DFT results

When Sc6SeO12 [R-3, #148] is calculated with HSE06, the theoretical direct gap Eg^dir is 4.55 eV and the theoretical band-gap energy (incl. SOC) is 4.55 eV. We ran HSE06 on KSi2P3 [C2/c, #15] and found that its theoretical direct gap Eg^dir is 1.77 eV. We ran HSE06 on CuAuGa2O4 [P-6m2] and found that its theoretical direct gap Eg^dir is 2.90 eV. We ran HSE06 on Ag4TeO5 [C2/c, #15] and found that its theoretical direct gap Eg^dir is 1.00 eV and its theoretical band-gap energy (incl. SOC) is 0.99 eV. We ran HSE06 on low-temperature tetragonal CoLa2O4 and found that its theoretical direct gap Eg^dir is 2.93 eV and its theoretical band-gap energy (incl. SOC) is 2.89 eV. We ran HSE06 on ScSeS [P-1] and found that its theoretical direct gap Eg^dir is 1.99 eV and its theoretical band-gap energy (incl. SOC) is 1.93 eV. We ran HSE06 on K4TeO5 [I4, #79] and found that its theoretical direct gap Eg^dir is 3.50 eV, its theoretical band-gap energy (incl. SOC) is 3.48 eV, its ρ is 3.27 g/cm^3 and its E_hull (compound itself excluded from the hull) is -71 meV/atom. When CsSrP [Pnma] is calculated with HSE06, the theoretical direct gap Eg^dir is 2.37 eV and the theoretical band-gap energy (incl. SOC) is 2.31 eV.